Formula	Space group	Case	Functional	Remark	Result
elemental silicon (Si)	-	(Zn<sub>Si</sub>–Cr<sub>i</sub>) defect complex, charge 0, spin 2, about Cs symmetry, nucleus: Zn with 4 Si at 2.28 to 2.53 Å and 1 Cr at 2.45 Å, part of the defect, 2.45 Å from the atom with the most spin	r²SCAN on HSE06 geometries	-	zinc-67 nuclear quadrupole coupling constant (NQCC) -38.4 MHz; net unpaired spin inside the atomic Voronoi polyhedron -0.025 electrons
ScF3(100) at its fivefold site	-	ligand transfer F* + BBr3 → Br* + BFBr2, which hands Br to a top Sc atom (originally bonded to 5 F), 1.62 nm² cell	HSE06-D3(BJ)//r²SCAN+rVV10	not checked against measurements	adsorption energy before reaction (negative if bound) -1.47 eV; reaction energy ΔE = E(separated products) − E(separated reactants) -0.68 eV; energy change from the separated reactants to the products as adsorbed, desorption not included -2.10 eV; desorption energy of the product molecule 1.42 eV
oxygen interstitial in a-Ga<sub>2</sub>O<sub>3</sub>	-	charge -2, as an oxide ion, with O bonded to Ga at 1.82 Å, Ga at 1.91 Å, Ga at 2.05 Å	r²SCAN	a learned potential made the glass	highest local vibrational mode frequency of the defect (harmonic, frozen host) 625 cm⁻¹; net atomic charge of that O from Bader analysis -1.31 e
zinc blende boron monophosphide	-	Ta<sub>i</sub>, defect charge +1, concentration 1e20 cm⁻³, carrier-phonon scattering not included	HSE06 (partly with r²SCAN force constants) + T-matrix and Boltzmann transport	the same calculation in r2SCAN missed its lab check on dopants that give free carriers; from a small supercell, whose images affect the defect strongly	κ<sub>L</sub> (300 K, massless defect, IFC perturbation only) 121 W m-1 K-1
bare Al(111) surface	-	ordered monolayer of the thiol C11H22S (R-SH → RS* + ½ H2, R = undec-10-enyl), grafting density 3.63 molecules/nm², 1 per simulation cell	rev-vdW-DF2	not checked against measurements	work function of the bare surface 4.27 eV
amorphous As2Se3	-	reaction As-As + HF → As-F + H-As of one molecule with one As-As bond, at one 2.57 Å bond picked for a low transition state, with the attacked As bonded to 2 Se and 1 As, and the leaving As to 2 Se and 1 As at angles of 93° and 104° to the bond, before the molecule comes	r²SCAN+rVV10	a learned potential made the glass	QTAIM charge of the attacked As center 0.37 e; atoms-in-molecules (AIM) net charge of the leaving arsenic 0.36 e
SiO<sub>2</sub> (amorphous, surface OH: 4.1 nm⁻²)	-	band of the bend of OH bonded to Si (mixed with the Si-O stretch of OH bonded to Si; one mode per cell) at the reacting site after the step O-H* + (O)2Hf(NEtMe)2* → (O)3Hf(NEtMe)* + HNEtMe (earlier: Hf(NEtMe)4 binds at O-H and loses NEtMe as HNEtMe, then the grafted group loses NEtMe as HNEtMe to another O-H), slab model with a cell area of 1.5 nm²	r²SCAN+rVV10	one small patch, and a learned potential made the glass; the product may have lower forms	share of the assigned vibration in the band 51 %
antipolar o-HfO<sub>2</sub> (Pbca) containing 3.12% La and 3.12% Y on a cation basis plus compensating V_O on 1.56% of the O sublattice	-	zero stress, one Hf<sub>30</sub>LaYO<sub>63</sub> special quasirandom structure (SQS)	r²SCAN+rVV10	-	mean Bader charge on La atoms 2.12 e; mean Bader charge on Hf atoms 2.73 e; mean Bader charge on Y atoms 2.25 e; mean Bader charge on O atoms -1.37 e
the reaction CHC* → CH* + C* on Ir(111) precovered with 5.8 N per nm²	-	1.03 nm² cell	harmonic transition-state theory on rev-vdW-DF2	this method missed its lab check on clean surfaces' barriers; the layer rearranges into a higher form than its reference, and a lower one may exist	log10(k<sub>1</sub>/s⁻¹), forward step, T = 200 °C -0.9; log10(k<sub>1</sub>/s⁻¹), forward step, T = 300 °C 1.5; log10(k<sub>1</sub>/s⁻¹), forward step, T = 400 °C 3.1
interface-adjacent In vacancy in the Al<sub>2</sub>O<sub>3</sub>/In<sub>0.5</sub>Ga<sub>0.5</sub>As(001) heterostructure with a cation-terminated In<sub>0.5</sub>Ga<sub>0.5</sub>As surface	-	0.3 Å into the In0.5Ga0.5As from interface 2, the lower cation-terminated (001) face of In0.5Ga0.5As against Al2O3, at a site bonded to 2 As + 3 O, Fermi level at the VBM of In0.5Ga0.5As, against tetragonal In	r²SCAN	one site in one model; includes a wider rearrangement of the stack; not checked against measurements	defect formation energy in charge state +2 3.54 eV; defect formation energy in charge state -2 4.05 eV; defect formation energy in charge state -3 4.62 eV
In<sub>2</sub>O<sub>3</sub> in the amorphous state	-	In atom (bonded to 6 O; 3.47 Å from the defect) at an O vacancy holding one H (charge +1; as H on metal; the missing O was bonded to 4 In; nearest metals In at 2.0 Å, In at 2.1 Å, In at 2.2 Å, In at 2.9 Å and In at 3.5 Å)	HSE06 on r²SCAN geometries	such values missed their lab check, which had only other elements; a learned potential made the glass	quadrupole coupling constant C_Q of ¹¹⁵In 330 MHz
amorphous phosphosilicate with a 1:8 phosphorus-to-silicon atom ratio (represented by Si<sub>32</sub>P<sub>4</sub>O<sub>74</sub>)	-	reaction P-O + CH3OH → P-OCH3 + H-O of one molecule with one P-O bond, local environment of one typical 1.56 Å bond: 4 O around the attacked P, 1 P and 1 Si around the departing O, with a 124° bond angle at the latter	r²SCAN+rVV10	the glass is a bond-switching model	zero-point energy correction to the pre-reaction complex energy (relative to the free gas and the empty glass) 0.09 eV
orthorhombic titanium disilicide (TiSi<sub>2</sub>)	Cmcm	Nb diffusing by the vacancy mechanism, on the Ti site, paired with a V_Ti, axes a < c < b, rich limits from the pure elements or spontaneous vacancy formation, competing phases ignored	optB86b-vdW on r²SCAN geometries	the same calculation in r2SCAN missed its lab check; an upper bound; diffusion in real samples may be far faster	diffusion activation energy at the equilibrium vacancy concentration under Ti-rich conditions 7.98 eV; diffusion activation energy at the equilibrium vacancy concentration under Si-rich conditions 6.28 eV
InAlP2	P-4m2	Au on Al's site	r²SCAN	this charge state isn't settled	distance between Au and its nearest neighbor P in the +1 charge state 2.39 Å; off-center distance of the Au dopant, charge state +1 0.15 Å; distance between Au and its nearest neighbor P in the 0 charge state 2.43 Å; off-center distance of the Au dopant, charge state 0 0.03 Å; distance between Au and its nearest neighbor P in the -1 charge state 2.44 Å; off-center distance of the Au dopant, charge state -1 0.04 Å
m-zirconium(IV) oxide	-	(Cl<sub>O</sub>–H<sub>i</sub>) defect complex, charge -1, spin 1/2, on the O site with 3 Zr at a mean 2.09 Å, about C1 symmetry, nucleus: H with 2 Zr at 1.94 to 2.11 Å and 1 O at 2.20 Å, part of the defect, 3.52 Å from the atom with the most spin	PBEsol on HSE06 geometries	-	¹H isotropic hyperfine coupling constant -0.63 MHz; electron–nuclear dipolar coupling A<sub>dip</sub> of ¹H (A∥ = A<sub>iso</sub> + 2A_dip) 1.00 MHz; net unpaired spin inside the atomic Voronoi polyhedron 0.009 electrons
orthorhombic iridium monosilicide (IrSi)	Pnma	migration of the F interstitial, at the energy minimum F displaces one Si atom and sits on its lattice site	RPBE on rescaled r²SCAN geometries	not checked against measurements; the barrier along one axis is at rougher settings; one hop wasn't confirmed by a DFT saddle, so a barrier may be higher	migration energy E<sub>m</sub> along [010] excluding zero-point energy 0.50 eV; diffusion barrier along [010] with r2SCAN zero-point correction 0.48 eV
amorphous gallium-zinc oxide (1:1 Ga:Zn)	-	O atom (bonded to 2 Ga and 1 Zn; 2.84 Å from the defect) at interstitial H (charge -1; as H on metal; nearest metals Zn at 1.7 Å, Zn at 1.8 Å, Ga at 3.0 Å, Ga at 3.1 Å and Ga at 3.1 Å)	HSE06 on r²SCAN geometries	such values missed their lab check; a learned potential made the glass; usually not the lowest form at this charge	electric quadrupole coupling constant C_Q of the O-17 nucleus -5.37 MHz
alpha-Al2O3	R-3c	Hg on Al's site, charge +1, spin 1, about C3 symmetry, nucleus: O with 3 Al at 1.87 to 2.03 Å and 1 Hg at 2.17 Å, 2.17 Å from the atom with the most spin, mean of 3 alike	HSE06	-	¹⁷O HFC principal value A<sub>ii</sub> (lowest in magnitude) 0.21 MHz; ¹⁷O A-tensor eigenvalue of intermediate magnitude 0.35 MHz; principal component of A(¹⁷O) with the largest absolute value -68.2 MHz; core contribution to the ¹⁷O Fermi contact term 19.0 MHz
zinc telluride (ZnTe)	-	Li<sub>i</sub>	DD-RSH-CAM	the guest may have taken a host atom's site; this charge state isn't settled	distance between Li and its nearest neighbor Te in the -1 charge state 2.55 Å
Si0.5Ge0.5(100)-(2×1), with one H on each dimer atom	-	S atom (bonded to Si and Ge of the surface) of adsorbed atomic S, coverage 0.82 per nm²	PBEsol ΔSCF on r²SCAN+rVV10 geometries	its lab check passed, but had no case like this; one random arrangement of the alloy; a bond of the surface opens	S 2p3/2 core ionization energy (relative to the vacuum level of the surface with no adsorbate, calibrated using one experimental peak) 166.36 eV
germanium (Ge)	-	(Si<sub>Ge</sub>–Si<sub>Ge</sub>) defect complex, at the measured lattice, charge 0, D3d symmetry, local vibrational mode: the highest of 3, shared by the defect's Si and Si	r²SCAN	-	ω<sub>harm</sub> 447 cm⁻¹; harmonic wavenumber for a supercell of 64 lattice sites with single-k-point sampling 455 cm⁻¹; harmonic LVM frequency (²⁸Si → ³⁰Si at both defect Si atoms) 432 cm⁻¹
hexagonal zirconium boride (ZrB<sub>2</sub>)	P6/mmm	Cd<sub>Zr</sub>	optB86b-vdW on r²SCAN geometries	not checked against measurements; may not be converged with the cell's size	dissolution energy of Cd with elemental bulk Cd and Zr as reference states 5.58 eV
GaF3(01-12) at its fivefold site	-	ligand transfer F* + GeCl4 → Cl* + GeFCl3, which hands Cl to a top Ga atom (originally bonded to 5 F), 2.01 nm² cell	r²SCAN+rVV10	not checked against measurements	adsorption energy before reaction (negative if bound) -0.81 eV; energy change from the separated reactants to the products as adsorbed, desorption not included -0.83 eV
ZrSi2	Cmcm	He migration by the interstitial mechanism	r²SCAN	not checked against measurements; reaching this path from the most stable site may cost more	classical energy barrier to three-dimensional migration (no ZPE) 1.89 eV; ZPE-corrected migration barrier for 3D diffusion 1.87 eV
reaction CoCp2* → Co(cyclo[CCHCHCHCH])(Cp)* + H* on Co/Si-terminated CoSi(100) precovered with 3.8 I per nm²	-	periodic surface cell of 1.56 square nanometres	harmonic transition-state theory on r²SCAN+rVV10//rev-vdW-DF2	the same calculation in rev-vdW-DF2 missed its lab check on clean surfaces' barriers; the search may have missed a lower arrangement of the layer; the slab's lower magnetic state isn't used; may be too fast, as any rise to the separated fragments isn't counted	log10(k<sub>1</sub>/s⁻¹), forward step, T = 200 °C 11.3; log10(k<sub>1</sub>/s⁻¹), forward step, T = 300 °C 11.6; log10(k<sub>1</sub>/s⁻¹), forward step, T = 400 °C 11.8
wurtzite AlN	P63mc	Zr on Al's site next to interstitial N, charge +1, spin 1/2, about C1 symmetry, nucleus: Zr with 6 N at 2.03 to 2.66 Å, part of the defect, 2.06 Å from the atom with the most spin	HSE06	the isotropic part lacks core polarization	axial hyperfine parameter b of ⁹¹Zr (defined by A∥ = a + 2b) -2.41 MHz
amorphous gallium-zinc oxide (2:1 Ga:Zn)	-	O atom (neighbours Ga at 1.87 Å (which has 4 O), Ga at 1.90 Å (4 O), Ga at 1.91 Å (4 O); 2.51 Å from the defect) at an O vacancy (charge 0; the missing O was bonded to 2 Ga and 1 Zn; nearest metals Ga at 1.6 Å, Zn at 1.8 Å, Ga at 2.3 Å, Ga at 2.5 Å and Zn at 3.4 Å), broadening width 1 eV, energies corrected to reproduce the experimental peak in ZnO	r²SCAN with half a core hole	not checked against measurements; a learned potential made the glass	O K-edge XANES peak height (absolute cross section, peak 1 of 3) 1.23 Mb; maximum cross-section σ<sub>max</sub> of O K-edge absorption peak 2 of 3 1.18 Mb; σ<sub>abs</sub> at the 3rd of 3 O K-edge peaks 1.09 Mb
Al(CH<sub>3</sub>)<sub>2</sub>Cl/Al<sub>3</sub>Ti(110) (Al termination, N(CH<sub>3</sub>)<sub>2</sub> precoverage 3.6 nm⁻²)	-	periodic surface cell of 1.4 square nanometres	optB88-vdW//rev-vdW-DF2	the same calculation in rev-vdW-DF2 missed its lab check on clean surfaces; an adsorbed state may be short-lived	surface binding energy of the adsorbate, E<sub>b</sub> (negative if bound) -0.71 eV
elementary step SiCl<sub>2</sub>(CH<sub>3</sub>)<sub>2</sub>* + * → SiCl<sub>2</sub>CH<sub>3</sub>* + CH<sub>3</sub>* on Cu(111)	-	-	RPBE//rev-vdW-DF2	the reactant is unbound in this method, so this means little	barrier height from the adsorbed reactant to the transition state 2.77 eV
4H-carborundum	-	(B<sub>Si</sub>–Ga<sub>Si</sub>) defect complex, 4H polytype, charge -1, C1 symmetry, local vibrational mode: the 2nd highest of 3, in a phonon gap	r²SCAN	-	fraction of the mode's kinetic energy on a C atom 1.75 Å from the defect's B atom 0.41; fraction of the mode's kinetic energy on a C atom 1.76 Å from the defect's B atom 0.23; fraction of the mode's kinetic energy localized on the defect's B atom 0.14
Ga on Sn's site in free-standing monolayer SnSe (puckered)	-	-	dielectric-dependent range-separated hybrid r²SCAN	-	upper limit of the stable charge-state range 1 e; minimum stable charge state -1 e
amorphous indium-zinc oxide (1:5 In:Zn)	-	O atom (bonded to 1 In and 2 Zn; 3.12 Å from the defect) at an O vacancy holding one H (charge +1; as H on metal; the missing O was bonded to 1 In and 3 Zn; nearest metals In at 2.0 Å, Zn at 2.1 Å, Zn at 2.3 Å, Zn at 3.1 Å and Zn at 3.2 Å)	r²SCAN	not checked against measurements; a learned potential made the glass; without the cell's charged background, about 0.2 eV higher per unit of positive charge; with the core hole its sign may differ	initial-state chemical shift of the O 1s binding energy from its mean in the defect-free film -0.26 eV; initial-state oxygen 1s core-electron binding energy minus that of the same atom without the defect -0.06 eV